When an O atom (bonded to 1 Si at 1.63 Å and 2 Hf at 2.05 to 2.19 Å; 5.9 Å into the amorphous HfSiO4 from the interface) in a stack of HfSiO4/Si(001) interface is calculated with HSE (remark: one small model of the interface), the ground-state IAO charge of O is -0.84 e.
When an O atom (bonded to 2 Si at 1.60 to 1.68 Å with an angle of 153°; 2.5 Å from the defect's centre; 0.3 Å into the amorphous SiO2 from the interface) at a regular Si-Si bond with added H (charge -1; 1.2 Å into the Si from the interface) in a stack of nitrided SiO2 film on the Si(001) substrate is calculated with HSE (remark: one small model of the interface; atoms move off their sites), the ground-state IAO charge of O is -0.90 e.
When an O atom (bonded to 2 Ga at 1.79 to 2.01 Å and 1 In at 2.14 Å; 3.7 Å from the defect's centre; 2.4 Å into the amorphous InGa3Zn2O8 from the interface) at an O vacancy (charge 0; 4.1 Å into the amorphous InGa3Zn2O8 from the interface) in a stack of amorphous HfO2 on amorphous InGa3Zn2O8 is calculated with HSE (remark: one small model of the interface; includes a wider rearrangement of the stack), the ground-state IAO charge of O is -0.81 e.
We ran HSE on an O atom (bonded to 3 Al at 1.81 to 1.88 Å; 4.8 Å into the amorphous Al2O3 from the interface) in a stack of amorphous Al2O3 on an amorphous InGaZnO4 substrate (remark: one small model of the interface) and found that its ground-state IAO charge of O is -0.88 e.
When an O atom (bonded to 4 Hf at 2.09 to 2.71 Å; 2.7 Å from the defect's centre; 3.4 Å into the amorphous HfO2 from the interface) at an O dangling bond (backed by one Hf) (charge -1; 2.0 Å into the amorphous HfO2 from the interface) in a stack of amorphous HfO2 on monolayer MoS2 is calculated with HSE06 on HSE06+D3(BJ) geometries (remark: one small model of the interface), the ground-state IAO charge of O is -0.80 e.
We ran HSE06 on HSE06+D3(BJ) geometries on an O atom (bonded to 3 Al at 1.74 to 1.99 Å; 4.6 Å into the amorphous Al2O3 from the interface) in a stack of a-Al2O3/SnO(001) heterostructure (remark: one small model of the interface) and found that its ground-state IAO charge of O is -0.90 e.
When an O atom (bonded to 2 Hf at 1.92 to 1.97 Å with an angle of 154°; 5.1 Å into the amorphous HfO2 from the interface) in a stack of HfO2/Si(001) interface is calculated with HSE (remark: one small model of the interface), the ground-state IAO charge of O is -0.71 e.
We ran HSE on an O atom (bonded to 2 Hf at 2.11 to 2.23 Å and 2 Zr at 2.13 to 2.22 Å; 2.4 Å from the defect's centre; 5.0 Å into the orthorhombic Hf0.5Zr0.5O2 from the interface) at an O vacancy (charge -2; 5.7 Å into the orthorhombic Hf0.5Zr0.5O2 from the interface) in a stack of o-phase Hf0.5Zr0.5O2(100) on an amorphous SiO2 layer (remark: one small model of the interface; the alloy is an ordered stand-in) and found that its ground-state IAO charge of O is -0.77 e.